MACE-MPA-0 (machine-learned potential) predicts that tetragonal Nb-V-Rh compound NbV4Rh5 (P4/mmm) (uniaxial [100] strain of +2.4%) has an energy relative to the unstrained structure of 6.908 meV atom⁻¹ and an axial stress under uniaxial loading (tensile positive) of 6.207 GPa.

PET-OMat-S (machine-learned potential) gives paratellurite (O2Te) ((001)-plane biaxial strain: +1%) an energy relative to the unstrained structure of 0.632 meV atom⁻¹ and a mean in-plane stress σ_∥ (positive = tensile) of 0.630 GPa.

SevenNet-0 (machine-learned potential) gives rhombohedral Co-Pd compound CoPd5 (R32) ((0001) in-plane biaxial strain of -3%, no out-of-plane cell relaxation) an energy relative to the unstrained structure of 36.50 meV atom⁻¹ and a mean in-plane stress σ_∥ (positive = tensile) of -14.28 GPa.

GFN1-xTB (tight binding) predicts that zinc-blende BN ((111)-plane biaxial strain: +2%) has an energy relative to the unstrained structure of 14.63 meV atom⁻¹ and a mean in-plane stress σ_∥ (positive = tensile) of 19.11 GPa.

Stillinger-Weber (force field) gives wurtzite CdTe (P6_3mc) (+3% shear, axes [0001] and [11-20]) an energy relative to the unstrained structure of 1.365 meV atom⁻¹ and a shear component of the stress tensor of 0.424 GPa.

CHGNet 0.3.0 (machine-learned potential) predicts that CoPtNi3Al5 (I4mm) (+3% biaxial strain in the (001) plane, other dimensions held) has an energy relative to the unstrained structure of 23.02 meV atom⁻¹ and a mean in-plane stress σ_∥ (positive = tensile) of 9.560 GPa.

MEAM (force field) gives cubic Mn-Co compound MnCo (Pm-3m) (uniaxial [001] strain of +3%) an energy relative to the unstrained structure of -0.106 meV atom⁻¹ and an axial stress under uniaxial loading (tensile positive) of -0.267 GPa.

PBEsol predicts that InBi2 (P6/mmm) (+1.6% uniaxial strain along [1-100]) (remark: doubtful) has an energy relative to the unstrained structure of 0.196 meV atom⁻¹.